Calculated properties

formula & space group & case & method & remark & result \\
\hline
cubic scandium sesquioxide & - & Al at the Sc position, site 8a, first shell 6 × O at 2.12 Å on average, in the dopant's best-case growth limit, with Al at -6.63 eV and Sc at -8.01 eV versus their elemental reference phases & r2SCAN with HSE06 band edges & not checked against measurements & formation energy at the VBM for charge state +2 0.05 eV; formation energy at the VBM for charge state 0 0.64 eV; midgap formation energy 0.64 eV \\
4H-carborundum & - & Cr at the C position, Wyckoff 2a site with 4 Si neighbours, mean distance 1.89 Å, chemical potentials set to the elemental phases & hybrid DFT (HSE06) & a hybrid suits this metal reservoir poorly; not checked against measurements & formation energy at the VBM for charge state -1 9.87 eV \\
rutile TiO2 & P42/mnm & Cu on Ti's site, in the growth that favours it most, with chemical potentials relative to the elements of -0.47 eV for Cu and -7.76 eV for Ti & r2SCAN with HSE06 band edges & not checked against measurements & formation energy at the VBM for charge state -1 3.07 eV; formation energy at the VBM for charge state -2 4.45 eV; formation energy at the VBM for charge state -3 6.85 eV; midgap formation energy 1.07 eV \\
zinc-blende GeSi & - & Fe at the Ge position, growth conditions chosen to minimise the dopant's formation energy, chemical potentials of -0.84 eV (Fe) and 0 eV (Ge) referenced to the elements & r2SCAN with HSE06 band edges & the defect may not keep this charge in a larger cell; not checked against measurements & formation energy at the VBM for charge state -3 6.39 eV \\